Computed values

1. Y2PtAl6Ge4 [R-3m]: r2SCAN electronic density of states near the Fermi level (within about 0.4 eV) 0.211 states/eV per atom
2. trigonal Al2 C2 Cr3 Ta1 [P3m1, #156], neutral oxygen interstitial, 32-atom cell: HISS (remark: doubtful: the average over energy may be far from the value at the Fermi level itself, and can even change the other way) electronic density of states near the Fermi level (within about 0.4 eV) 0.272 states/eV per atom